aqueous cleavage of the Si-Si bond of Si(OH)-Si at a corner of a ten-atom cage cut from silicon and capped with H, as on a (111) face (a cluster model of silicon) by HF, 3 further explicit waters, etchant at 1 mol/L, associative path by ωB97M-V/SMD//B3LYP-D4 (remark: this method missed its lab check; the change with temperature is unreliable; rough, as its top isn't a saddle) → ΔG‡ at 80 °C (maximum rise in G from the reactants or any prior minimum) 96.8 kJ mol⁻¹, log₁₀(k_TST/s⁻¹) per bond (80 °C, [etchant] = 1 M) -1.4
non-crystalline Ga₂O₃, H atom (neighbours Ga at 1.56 Å (which has 3 O), Ga at 1.92 Å (4 O); nearest O at 2.17 and 2.56 Å) at an O vacancy holding one H (charge +1; as H on metal; the missing O was bonded to 4 Ga; nearest metals Ga at 1.8 Å, Ga at 2.1 Å, Ga at 2.2 Å, Ga at 2.3 Å and Ga at 3.4 Å) by LAK on r2SCAN geometries (remark: such values missed their lab check, which had only other elements; a learned potential made the glass) → C_Q (e²qQ/h) of ²H 0.088 MHz, asymmetry ηQ of the quadrupole coupling tensor 0.32
amorphous SiO₂ surface with 1.4 free OH/nm², etch step (*O)2SiF2 + H2O(g) → (*O)SiF2(OH) + *OH (H2O breaking the Si-O back bond; once the site has reacted with 1 HF), at the Si that starts bonded to F at 1.58, F at 1.58, O at 1.59 and O at 1.60 Å, whose 1.60 Å bond breaks, 1.45 nm² cell by r2SCAN+rVV10 (remark: one patch of a glass that a learned potential made; one site of one small amorphous model; the surface is metastable, as it has a lower form) → zero-point energy correction to the barrier relative to the adsorbed reactant -0.08 eV, ZPE correction to the transition-state energy relative to the separated reactants 0.00 eV, ΔZPE for reactant adsorption 0.08 eV, ΔE_ZPE for forming the product from the separated reactants 0.06 eV
amorphous In-Zn-O with In:Zn = 1:5, O atom (bonded to 1 In and 3 Zn; 2.98 Å from the defect) at an O vacancy holding two H (charge 0; as two H on metals; the missing O was bonded to 3 In; nearest metals In at 2.0 Å, In at 2.3 Å, In at 2.8 Å, Zn at 3.5 Å and Zn at 3.6 Å) by LAK on r2SCAN geometries (remark: such values missed their lab check; a learned potential made the glass; the sign means little, as η is near 1) → ¹⁷O quadrupole coupling constant (C_Q) -1.68 MHz
bare monoclinic WO3(001), ordered monolayer of the thiol C18H38S (R-SH → RS* + H*, R = octadecyl, H* on a surface anion), 1.84 molecules per nm², 1 per cell by rev-vdW-DF2 (remark: this kind of calculation missed its lab check; such changes were mostly too negative; protons moved, so the layer isn't quite the equation's product) → Φ_coated − Φ_uncoated (step in E_vac at zero band bending) -1.20 eV
tetragonal SrTiO₃, Hf-for-Ti substitution, charge 0, atom: Sr with 12 O at 2.63 to 2.95 Å, 3.4 Å from the defect by PBEsol ΔSCF on r2SCAN geometries (remark: such values missed their lab check, which had only other elements) → EB(Sr 3d) − EB(Sr 3d, perfect crystal) 0.04 eV
perovskite CaTiO3 with 6 Hf for Ti in 8 formula units, one quasi-random cell, stress-free, space group P1, pseudocubic axes a ≤ b ≤ c by r2SCAN+rVV10 (remark: not checked against measurements) → cell parameter a 3.926 Å, b-axis length 3.936 Å, c 3.961 Å, V/f.u. 61.17 Å3, average bond angle at the anions bridging octahedra 147.6 °, max. cell-angle deviation from 90° 1.8 °
the reaction CH3CH(CH3)NC(CH3)NC(CH3)CH3* → CH3CH(CH3)NC(CH3)NC(CH2)CH3* + H* on Co/Si-terminated CoSi(100) by harmonic transition-state theory on RPBE//rev-vdW-DF2 → log10 of the forward rate constant in s⁻¹ at 200 °C 11.1, log10 of the forward rate constant in s⁻¹ at 300 °C 11.4, log10 of the forward rate constant in s⁻¹ at 400 °C 11.7, log10 of the reverse rate coefficient in s⁻¹ per surface site at 300 °C, for unit coverages of the reacting species 7.7, log10 of the reactive uptake coefficient per gas-surface collision at T = 300 °C -4.7